{"compound": "AlGa2NP2", "space_group": "P3m1", "system": "under biaxial strain of -1.5% in the (11-20) plane", "method": "PBE0", "calculated E_g [eV]": 0.6}
{"compound": "Zr2Rh", "space_group": "I4/mcm", "experimental value": "band gap = 0 eV (a metal, no gap)", "method": "DFT-PBEsol", "calculated E_g [eV]": 0.0}
{"compound": "AlGaLi2O4", "space_group": "C2/m", "method": "PW91", "calculated E_g [eV]": 4.6}
{"compound": "GeO8Ti3", "space_group": "Cmmm", "system": "under biaxial strain of +2.4% in the (010) plane", "method": "DFT-PBEsol", "calculated E_g [eV]": 1.3}